DFT results

r2SCAN+U run on BaCuFeF7 (C2) finished: nearest neighbours (Cu–F) = 1.84 Å, nearest neighbours (Fe–F) = 1.88 Å, nearest neighbours (Ba–F) = 2.68 Å
r²SCAN run on Y2PdGa7 (P4mm) finished: reflectance (450 nm) = 60 %, reflectance (550 nm) = 63 %, reflectance (633 nm) = 65 %, reflectance (650 nm) = 64 %
r²SCAN run on Mn4SiSb2 (I4/mcm) finished: volume = 18 Å³ per atom
r²SCAN run on Sr5LaMg6 (Immm) finished: shear modulus = 13.1 GPa, Young's modulus = 32.8 GPa, Poisson ratio = 0.26, density = 2.78 g/cm³, hydrostatic bulk modulus = 22.3 GPa, universal anisotropy index = 2.2
r2SCAN+rVV10 run on Ba2PtGaN (P21/m) finished: colour CIELAB (L*) = 66, colour CIELAB (a*) = -3, colour CIELAB (b*) = -6, colour CIELAB (C*) = 7
r2SCAN+SOC run on Li(H2S)(SH) (C2/m) finished: valence spin splitting = 0.00 meV, valence spin splitting coefficient α = 0.00 eV Å, conduction spin splitting = 0.00 meV, conduction spin splitting coefficient α = 0.00 eV Å
r2SCAN+SOC run on K5BaNbP4 (Cc) finished: r2SCAN gap with the coupling = 1.45 eV
r²SCAN run on Ti2RuIr (Fm-3m) finished: magnetisation = 0.031 T, spin polarisation at Fermi level = 24 %